Simulation summary

α-Ga$_2$O$_3$, Ge incorporated on the Ga sublattice, q = +1, defect density 1×10²⁰ cm⁻³, without phonon-carrier scattering by PBEsol (partly with r2SCAN force constants) + T-matrix and Boltzmann transport (remark: the same calculation in r2SCAN missed its lab check on dopants that give free carriers) => ⟨τ$_{ph}$-def⁻¹⟩ at 1.5 THz (mass difference only) 0.00052 ns⁻¹, ⟨τ$_{ph}$-def⁻¹⟩ at 2 THz (mass difference only) 0.0019 ns⁻¹, ⟨τ$_{ph}$-def⁻¹⟩ at 3 THz (mass difference only) 0.016 ns⁻¹, ⟨τ$_{ph}$-def⁻¹⟩ at 4 THz (mass difference only) 0.12 ns⁻¹, ⟨τ$_{ph}$-def⁻¹⟩ at 6 THz (mass difference only) 0.17 ns⁻¹, ⟨τ$_{ph}$-def⁻¹⟩ at 8 THz (mass difference only) 0.21 ns⁻¹
bixbyite In$_2$O$_3$, La incorporated on the In sublattice, In position of site symmetry C2, charge state 0, defect density 1E20/cm³ by PBEsol (partly with r2SCAN force constants) + T-matrix and Boltzmann transport (remark: the same calculation in r2SCAN missed its lab check) => ⟨τ$_{ph}$-def⁻¹⟩ at 0.5 THz (mass difference only) 0.00076 ns⁻¹, ⟨τ$_{ph}$-def⁻¹⟩ at 1 THz (mass difference only) 0.013 ns⁻¹, ⟨τ$_{ph}$-def⁻¹⟩ at 1.5 THz (mass difference only) 0.074 ns⁻¹, ⟨τ$_{ph}$-def⁻¹⟩ at 2 THz (mass difference only) 0.30 ns⁻¹, ⟨τ$_{ph}$-def⁻¹⟩ at 3 THz (mass difference only) 2.6 ns⁻¹, ⟨τ$_{ph}$-def⁻¹⟩ at 4 THz (mass difference only) 4.8 ns⁻¹
β-Si$_3$N$_4$, P incorporated on the Si sublattice, charge state -1, off-site P (interstitial–vacancy-like), free-carrier scattering neglected, defect concentration 1×10²⁰ cm⁻³ by r2SCAN + T-matrix and Boltzmann transport (remark: this method missed its lab check on dopants that give free carriers; this method makes the pure crystal's conductivity far too high) => ⟨τ$_{ph}$-def⁻¹⟩ at 2 THz (mass difference only) 0.0014 ns⁻¹, ⟨τ$_{ph}$-def⁻¹⟩ at 3 THz (mass difference only) 0.0095 ns⁻¹, ⟨τ$_{ph}$-def⁻¹⟩ at 4 THz (mass difference only) 0.024 ns⁻¹, ⟨τ$_{ph}$-def⁻¹⟩ at 6 THz (mass difference only) 0.18 ns⁻¹, ⟨τ$_{ph}$-def⁻¹⟩ at 8 THz (mass difference only) 0.63 ns⁻¹, ⟨τ$_{ph}$-def⁻¹⟩ at 12 THz (mass difference only) 0.78 ns⁻¹
alpha-Al$_2$O$_3$, Y incorporated on the Al sublattice, neutral point defects, number density 1·10²⁰ cm⁻³ by HSE06 (partly with r2SCAN force constants) + T-matrix and Boltzmann transport (remark: the same calculation in r2SCAN missed its lab check) => ⟨τ$_{ph}$-def⁻¹⟩ at 2 THz (mass difference only) 0.48 ns⁻¹, ⟨τ$_{ph}$-def⁻¹⟩ at 3 THz (mass difference only) 3.5 ns⁻¹, ⟨τ$_{ph}$-def⁻¹⟩ at 4 THz (mass difference only) 22 ns⁻¹, ⟨τ$_{ph}$-def⁻¹⟩ at 6 THz (mass difference only) 200 ns⁻¹, ⟨τ$_{ph}$-def⁻¹⟩ at 8 THz (mass difference only) 82 ns⁻¹, ⟨τ$_{ph}$-def⁻¹⟩ at 12 THz (mass difference only) 40 ns⁻¹
rutile SnO$_2$ (No. 136), vanadium incorporated on the Sn sublattice, q = +1, defect density 1×10²⁰ cm⁻³, without phonon-carrier scattering by HSE06 (partly with r2SCAN force constants) + T-matrix and Boltzmann transport (remark: the same calculation in r2SCAN missed its lab check on dopants that give free carriers; the change in the bonds probably reaches beyond the atoms calculated; rough, as an atom is too loosely held to be harmonic) => ⟨τ$_{ph}$-def⁻¹⟩ at 1.5 THz (mass difference only) 0.24 ns⁻¹, ⟨τ$_{ph}$-def⁻¹⟩ at 2 THz (mass difference only) 0.80 ns⁻¹, ⟨τ$_{ph}$-def⁻¹⟩ at 3 THz (mass difference only) 4.9 ns⁻¹, ⟨τ$_{ph}$-def⁻¹⟩ at 4 THz (mass difference only) 22 ns⁻¹, ⟨τ$_{ph}$-def⁻¹⟩ at 6 THz (mass difference only) 46 ns⁻¹, ⟨τ$_{ph}$-def⁻¹⟩ at 8 THz (mass difference only) 32 ns⁻¹
rhombohedral ZnInGaO$_4$ (No. 160), Fe incorporated on the Ga sublattice, modeled as ordered, net defect charge +1 e, 2S = 4, defects at 1 × 10²⁶ m⁻³, scattering by free carriers omitted by HSE06 (partly with r2SCAN force constants) + T-matrix and Boltzmann transport (remark: the same calculation in r2SCAN missed its lab check on dopants that give free carriers; leaves out scattering by the defect's spin or reorientation; the change in the bonds probably reaches beyond the atoms calculated; the real, disordered material conducts heat much less well) => ⟨τ$_{ph}$-def⁻¹⟩ at 0.5 THz (mass difference only) 0.00021 ns⁻¹, ⟨τ$_{ph}$-def⁻¹⟩ at 1 THz (mass difference only) 0.0032 ns⁻¹, ⟨τ$_{ph}$-def⁻¹⟩ at 1.5 THz (mass difference only) 0.017 ns⁻¹, ⟨τ$_{ph}$-def⁻¹⟩ at 2 THz (mass difference only) 0.050 ns⁻¹, ⟨τ$_{ph}$-def⁻¹⟩ at 3 THz (mass difference only) 0.082 ns⁻¹, ⟨τ$_{ph}$-def⁻¹⟩ at 4 THz (mass difference only) 0.56 ns⁻¹
MgO, C incorporated on the O sublattice, neutral defect with 2 unpaired electrons, concentration 1 × 10²⁰ cm⁻³ by HSE06 (partly with r2SCAN force constants) + T-matrix and Boltzmann transport (remark: the same calculation in r2SCAN missed its lab check; leaves out scattering by the defect's spin or reorientation; the change in the bonds probably reaches beyond the atoms calculated) => ⟨τ$_{ph}$-def⁻¹⟩ at 2 THz (mass difference only) 0.0022 ns⁻¹, ⟨τ$_{ph}$-def⁻¹⟩ at 3 THz (mass difference only) 0.011 ns⁻¹, ⟨τ$_{ph}$-def⁻¹⟩ at 4 THz (mass difference only) 0.031 ns⁻¹, ⟨τ$_{ph}$-def⁻¹⟩ at 6 THz (mass difference only) 0.12 ns⁻¹, ⟨τ$_{ph}$-def⁻¹⟩ at 8 THz (mass difference only) 0.18 ns⁻¹, ⟨τ$_{ph}$-def⁻¹⟩ at 12 THz (mass difference only) 8.1 ns⁻¹
cubic BN (No. 216), Y incorporated on the B sublattice, neutral point defects, number density 1·10²⁰ cm⁻³ by HSE06 (partly with r2SCAN force constants) + T-matrix and Boltzmann transport (remark: the same calculation in r2SCAN missed its lab check; from a small supercell, whose images affect the defect strongly) => ⟨τ$_{ph}$-def⁻¹⟩ at 3 THz (mass difference only) 1.1 ns⁻¹, ⟨τ$_{ph}$-def⁻¹⟩ at 4 THz (mass difference only) 4.8 ns⁻¹, ⟨τ$_{ph}$-def⁻¹⟩ at 6 THz (mass difference only) 83 ns⁻¹, ⟨τ$_{ph}$-def⁻¹⟩ at 8 THz (mass difference only) 630 ns⁻¹, ⟨τ$_{ph}$-def⁻¹⟩ at 12 THz (mass difference only) 88 ns⁻¹, ⟨τ$_{ph}$-def⁻¹⟩ at 16 THz (mass difference only) 62 ns⁻¹
B3 AlP, Si incorporated on the P sublattice, q = -1, defect density 1×10²⁰ cm⁻³, without phonon-carrier scattering by HSE06 (partly with r2SCAN force constants) + T-matrix and Boltzmann transport (remark: the same calculation in r2SCAN missed its lab check on dopants that give free carriers; the change in the bonds probably reaches beyond the atoms calculated) => ⟨τ$_{ph}$-def⁻¹⟩ at 1 THz (mass difference only) 0.00038 ns⁻¹, ⟨τ$_{ph}$-def⁻¹⟩ at 1.5 THz (mass difference only) 0.0021 ns⁻¹, ⟨τ$_{ph}$-def⁻¹⟩ at 2 THz (mass difference only) 0.0075 ns⁻¹, ⟨τ$_{ph}$-def⁻¹⟩ at 3 THz (mass difference only) 0.060 ns⁻¹, ⟨τ$_{ph}$-def⁻¹⟩ at 4 THz (mass difference only) 0.31 ns⁻¹, ⟨τ$_{ph}$-def⁻¹⟩ at 6 THz (mass difference only) 0.45 ns⁻¹
4H-SiC (No. 186), Zr incorporated on the C sublattice, 4H phase, Zr displaced from the quasi-cubic C site on relaxation, +1 charge state with 1 unpaired spin, 1×10²⁰ defects per cm³, without phonon-electron scattering by r2SCAN + T-matrix and Boltzmann transport (remark: this method missed its lab check on dopants that give free carriers; leaves out scattering by the defect's spin or reorientation) => ⟨τ$_{ph}$-def⁻¹⟩ at 2 THz (mass difference only) 0.69 ns⁻¹, ⟨τ$_{ph}$-def⁻¹⟩ at 3 THz (mass difference only) 4.8 ns⁻¹, ⟨τ$_{ph}$-def⁻¹⟩ at 4 THz (mass difference only) 26 ns⁻¹, ⟨τ$_{ph}$-def⁻¹⟩ at 6 THz (mass difference only) 350 ns⁻¹, ⟨τ$_{ph}$-def⁻¹⟩ at 8 THz (mass difference only) 98 ns⁻¹, ⟨τ$_{ph}$-def⁻¹⟩ at 12 THz (mass difference only) 71 ns⁻¹
zinc-blende GaAs (F-43m), Pt on Ga's site, charge -1, no free-carrier scattering, 1e20 defects/cm³ by HSE06 (partly with r2SCAN force constants) + T-matrix and Boltzmann transport (remark: the same calculation in r2SCAN missed its lab check on dopants that give free carriers; rough, as its electronic state depends on the k-points; the force constants are rough) => ⟨τ$_{ph}$-def⁻¹⟩ at 0.5 THz (mass difference only) 0.037 ns⁻¹, ⟨τ$_{ph}$-def⁻¹⟩ at 1 THz (mass difference only) 0.99 ns⁻¹, ⟨τ$_{ph}$-def⁻¹⟩ at 1.5 THz (mass difference only) 19 ns⁻¹, ⟨τ$_{ph}$-def⁻¹⟩ at 2 THz (mass difference only) 69 ns⁻¹, ⟨τ$_{ph}$-def⁻¹⟩ at 3 THz (mass difference only) 24 ns⁻¹, ⟨τ$_{ph}$-def⁻¹⟩ at 4 THz (mass difference only) 7.8 ns⁻¹
cubic diamond (C), Cl at a substitutional site, q = +1, defect density 1×10²⁰ cm⁻³, without phonon-carrier scattering by PBEsol (partly with r2SCAN force constants) + T-matrix and Boltzmann transport (remark: the same calculation in r2SCAN missed its lab check on dopants that give free carriers; from a small supercell, whose images affect the defect strongly; the force constants are rough) => ⟨τ$_{ph}$-def⁻¹⟩ at 4 THz (mass difference only) 0.19 ns⁻¹, ⟨τ$_{ph}$-def⁻¹⟩ at 6 THz (mass difference only) 1.2 ns⁻¹, ⟨τ$_{ph}$-def⁻¹⟩ at 8 THz (mass difference only) 5.5 ns⁻¹, ⟨τ$_{ph}$-def⁻¹⟩ at 12 THz (mass difference only) 94 ns⁻¹, ⟨τ$_{ph}$-def⁻¹⟩ at 16 THz (mass difference only) 120 ns⁻¹, ⟨τ$_{ph}$-def⁻¹⟩ at 24 THz (mass difference only) 67 ns⁻¹
GaP, O incorporated on the P sublattice, q = +1, defect density 1×10²⁰ cm⁻³, without phonon-carrier scattering by HSE06 (partly with r2SCAN force constants) + T-matrix and Boltzmann transport (remark: the same calculation in r2SCAN missed its lab check on dopants that give free carriers) => ⟨τ$_{ph}$-def⁻¹⟩ at 0.5 THz (mass difference only) 0.00040 ns⁻¹, ⟨τ$_{ph}$-def⁻¹⟩ at 1 THz (mass difference only) 0.0068 ns⁻¹, ⟨τ$_{ph}$-def⁻¹⟩ at 1.5 THz (mass difference only) 0.038 ns⁻¹, ⟨τ$_{ph}$-def⁻¹⟩ at 2 THz (mass difference only) 0.14 ns⁻¹, ⟨τ$_{ph}$-def⁻¹⟩ at 3 THz (mass difference only) 1.4 ns⁻¹
wurtzite GaN (P63mc), Ca on Ga's site, charge -1, no free-carrier scattering, 1e20 defects/cm³ by r2SCAN + T-matrix and Boltzmann transport (remark: this method missed its lab check on dopants that give free carriers) => ⟨τ$_{ph}$-def⁻¹⟩ at 1 THz (mass difference only) 0.0080 ns⁻¹, ⟨τ$_{ph}$-def⁻¹⟩ at 1.5 THz (mass difference only) 0.041 ns⁻¹, ⟨τ$_{ph}$-def⁻¹⟩ at 2 THz (mass difference only) 0.13 ns⁻¹, ⟨τ$_{ph}$-def⁻¹⟩ at 3 THz (mass difference only) 0.69 ns⁻¹, ⟨τ$_{ph}$-def⁻¹⟩ at 4 THz (mass difference only) 2.8 ns⁻¹, ⟨τ$_{ph}$-def⁻¹⟩ at 6 THz (mass difference only) 23 ns⁻¹
monoclinic HfO$_2$ (No. 14), W incorporated on the Hf sublattice, q = +2, defect density 1×10²⁰ cm⁻³, without phonon-carrier scattering by HSE06 (partly with r2SCAN force constants) + T-matrix and Boltzmann transport (remark: the same calculation in r2SCAN missed its lab check on dopants that give free carriers; the change in the bonds probably reaches beyond the atoms calculated; the host's anharmonic force constants fit less well than usual) => ⟨τ$_{ph}$-def⁻¹⟩ at 1.5 THz (mass difference only) 0.0012 ns⁻¹, ⟨τ$_{ph}$-def⁻¹⟩ at 2 THz (mass difference only) 0.0047 ns⁻¹, ⟨τ$_{ph}$-def⁻¹⟩ at 3 THz (mass difference only) 0.044 ns⁻¹, ⟨τ$_{ph}$-def⁻¹⟩ at 4 THz (mass difference only) 0.13 ns⁻¹, ⟨τ$_{ph}$-def⁻¹⟩ at 6 THz (mass difference only) 0.16 ns⁻¹, ⟨τ$_{ph}$-def⁻¹⟩ at 8 THz (mass difference only) 0.061 ns⁻¹
InP, N incorporated on the P sublattice, neutral point defects, number density 1·10²⁰ cm⁻³ by PBEsol (partly with r2SCAN force constants) + T-matrix and Boltzmann transport (remark: the same calculation in r2SCAN missed its lab check) => ⟨τ$_{ph}$-def⁻¹⟩ at 0.5 THz (mass difference only) 0.0013 ns⁻¹, ⟨τ$_{ph}$-def⁻¹⟩ at 1 THz (mass difference only) 0.026 ns⁻¹, ⟨τ$_{ph}$-def⁻¹⟩ at 1.5 THz (mass difference only) 0.27 ns⁻¹, ⟨τ$_{ph}$-def⁻¹⟩ at 2 THz (mass difference only) 1.1 ns⁻¹, ⟨τ$_{ph}$-def⁻¹⟩ at 3 THz (mass difference only) 0.15 ns⁻¹